Simulation summary

Formula	System	Functional	Remark	Result
(101) surface of α-cristobalite SiO₂ with 4.9 Q³ silanols/nm²	band of the C-C stretch of CH bonded to two C and Hf (the lower in wavenumber of 2 such; 2 modes per cell) at the reacting site after the step O-H* + HfCp2Cl2 → O-Hf(C5H5)2Cl* + HCl, cell area 1.6 nm²	r²SCAN+rVV10	such values missed their lab check in r2SCAN+rVV10; the product may have lower forms	intensity-weighted mean harmonic frequency 1154 cm⁻¹; harmonic vibrational frequency upon H-to-D isotopic substitution 1094 cm⁻¹
surface step Al(acac)(CH₃)* → Al(CH₃)* + acac* on the ruthenium (101̄1) surface	acac: acetylacetonate	harmonic transition-state theory on RPBE//rev-vdW-DF2	the barrier may be too low, as DFT didn't follow the whole path	log10(k_f/s⁻¹) at 200 °C 2.8; log10(k_f/s⁻¹) at 300 °C 4.7; log10(k_f/s⁻¹) at 400 °C 6.1; log10 of the reverse rate constant in s⁻¹ at 300 °C, per site at unit coverages 7.2